Simulation summary

tetragonal HgZn$_{2}$SnS$_{4}$ (space group P$\bar{4}$2m) by HSE06 (remark: doubtful: the cell and its end members may not have kept one structure) → alloy formation enthalpy from the P$\bar{4}$3m parent compounds SnHg$_{3}$S$_{4}$ and SnZn$_{3}$S$_{4}$ -4.629 meV per atom
monoclinic Al$_{2}$Ga$_{4}$Ca$_{3}$(010) slab (space group C2/m), 6.6 Å film by r2SCAN → surface energy per unit area 1.04 J m-2
HgZn3S3Se (space group R3m), (11-20) surface, 5.9 Å film by PET-MAD-S 1.6+D3(BJ) (machine-learned potential) → surface energy per unit area 0.56 J m-2
hexagonal ZnNi$_{3}$Si$_{2}$ (space group P6/mmm), neutral zinc on the silicon site, 36-atom cell by PBEsol → DOS within ~0.4 eV of E$_{F}$ 0.432 states/eV per atom
triclinic HgCdSeTe (space group P1), substitutional zinc impurity at the mercury site (site 2 of 3), 1 in 9 by HSE06 → computed widest band gap in the vicinity of the Fermi level 0.561 eV, computed HOMO-LUMO gap 0.561 eV
FeCo5Zn2 (space group I4/mmm) by PBEsol (remark: without LO-TO splitting) → ω$_{max}$(Γ) 288 cm⁻¹
monoclinic CuNi$_{2}$(001) slab (space group C2/c), 4.0 Å film by r2SCAN+rVV10 → DOS within ~0.2 eV of E$_{F}$ 0.894 states/eV per atom, near-E$_{F}$ spin polarization -63.51 %, largest atomic spin magnetic moment 0.816 μ_B
monoclinic ferric arsenate, substitutional nickel impurity at the iron site, 1 in 8 by PBEsol (remark: not the ground state; doubtful: a missing or small moment may come from starting with too little spin, or none) → net μ$_{spin}$ per cell 36 μ_B
hexagonal AgAu$_{5}$ (space group P$\bar{6}$m2), substitutional zinc impurity at the silver site, 1 in 4 by rMS-RPBEl → DOS within ~0.4 eV of E$_{F}$ 0.312 states/eV per atom
4Hb-tantalum diselenide, substitutional copper impurity at the tantalum site (site 2 of 2), 1 in 12 by r2SCAN (remark: doubtful: it includes the strain energy of another functional's geometry) → substitutional energy 3.52 eV
cubic scandium oxide (space group Ia$\bar{3}$), substitutional tantalum impurity at the scandium site (site 1 of 2), 1 in 16 by PBEsol → computed widest band gap in the vicinity of the Fermi level 3.601 eV, computed HOMO-LUMO gap 0.000 eV; vs observed: undoped Sc2O3 (Ia-3): band gap 5.9 eV (single crystal)
FePt3 (space group P4/mmm), V substituting for Fe, 1 in 8 by r2SCAN (remark: doubtful) → DOS within ~0.4 eV of E$_{F}$ 0.737 states/eV per atom, near-E$_{F}$ spin polarization 1.35 %, net μ$_{spin}$ per cell 5.478 μ_B, largest atomic spin magnetic moment 3.627 μ_B